Calculated properties

cubic IrSn$_{2}$ [Fm$\bar{3}$m], (311) surface plane, 3.8 Å film
functional: GGA-PBEsol
vacuum work function: 4.23 eV

orthorhombic CoNi$_{2}$Te$_{2}$ [Ibam], (110) surface plane, 10.3 Å film
functional: r2SCAN+rVV10
vacuum work function: 4.48 eV

Heusler ScCu$_{2}$Ga, (110) surface plane, 4.3 Å film
functional: r2SCAN+SOC
vacuum work function: 3.72 eV

Nb, (001) film, about 14 Å thick, with Ti for the outermost Nb
functional: LDA
remark: doubtful
vacuum work function: 4.42 eV

4H-Ag [P63/mmc], (11-20) surface, 7.2 Å film
functional: HSE
remark: doubtful
vacuum work function: 4.03 eV
measured: Ag (Fm-3m): work function = 4.26 eV (flagged relatively uncertain, photoemission)

La8Al2Ge [C2/m], (100) surface, 8.8 Å film
functional: rev-vdW-DF2
vacuum work function: 2.99 eV

tetragonal Zr$_{4}$TiIn$_{3}$ [I4/mmm], (100) surface plane, 10.8 Å film
functional: vdW-DF3-opt2
vacuum work function: 4.05 eV

ZrTiAg [P4/nmm], (100) surface, 10.4 Å film
functional: LDA
vacuum work function: 3.21 eV

rhombohedral Ag$_{3}$Cu$_{2}$ [R$\bar{3}$m], (11$\bar{2}$0) surface plane, 11.1 Å film
functional: GGA-PBEsol
vacuum work function: 4.37 eV

CoSe, S substituting for Se in a sheet, 1 in 18
functional: GGA-PBEsol
vacuum work function: 4.44 eV

hexagonal CoNiGe [P$\bar{6}$2m], (10$\bar{1}$0) surface plane, 11.4 Å film
functional: HSE
vacuum work function: 4.57 eV

SbSe2 [P-3m1], sheet, 5 layers
functional: HISS
vacuum work function: 5.66 eV

tetragonal LaRhNiGa$_{2}$ [P4/nmm], (100) surface plane, 4.3 Å film
functional: BEEF-vdW
vacuum work function: 2.91 eV

Mg3Zn3Ga2 [Cmcm], (010) surface, 10.2 Å film
functional: GGA-PBEsol
remark: doubtful
vacuum work function: 3.75 eV

Ru5Ni2 [R-3m], (11-20) surface, 4.0 Å film
functional: HSE
vacuum work function: 4.29 eV

Sc5Co2 [C2/c], (001) surface, 15.8 Å film
functional: r2SCAN+rVV10
vacuum work function: 3.44 eV